Simulation summary

formula; space group; system; theory; remark; result; lab value
Al3PSe3; Cmc21; (0 1 0) slab; DFT (r2SCAN); -; specific surface energy 0.46 J/m^2; -
Al2RbCs2AsSe3; Pmn21; -; hybrid DFT (HSE06); -; "calculated minimum direct band gap 0.46 eV; calculated E_g (with SOC) 0.42 eV"; -
TiB (titanium boride); Immm; -; DFT (r2SCAN); -; "modulus of elasticity in shear 166 GPa; elastic modulus 391 GPa"; TiB (phase not stated): Young's modulus = 371 GPa (reinforcing phase in titanium alloy)
Cs2Ca2(SO4)3; P213; -; DFT (r2SCAN); -; bulk modulus 37 GPa; -
Ca3NF3; Pm-3m; -; r2SCAN+rVV10; -; "crystallographic density D_x 2.94 g/cm³; ΔE vs. competing phases 42 meV per atom; cohesive energy 5.13 eV atom⁻¹"; -
Mg7Zn4RuF24 (magnesium zinc ruthenium fluoride); Pmmm; -; hybrid DFT (HSE06); -; calculated E_g (with SOC) 3.50 eV; -
Rb2VSe3 (rubidium vanadium selenide); Cmcm; -; r2SCAN+rVV10; -; average volume per atom 30.7 Å³ per atom; -
ZrFeAl; Imma; -; DFT (r2SCAN); -; "modulus of elasticity in shear 86 GPa; elastic modulus 208 GPa"; -
CsCu6; P-3m1; no spin; DFT (r2SCAN); -; "crystallographic density D_x 5.05 g/cm³; cohesive energy 3.29 eV atom⁻¹; DOS at the Fermi level 0.463 per eV per atom"; -
Zn2InNbN4 (zinc indium niobium nitride); Pm; (1 0 1) slab; r2SCAN+rVV10; may be polar; specific surface energy 1.45 J/m^2; -
CsGdNi4Si4 (cesium gadolinium nickel silicide); P4/mmm; -; DFT (r2SCAN); -; bulk modulus 56 GPa; -
Li2MgNi2CuAs3; Amm2; -; DFT (r2SCAN); -; "modulus of elasticity in shear 48 GPa; elastic modulus 123 GPa"; -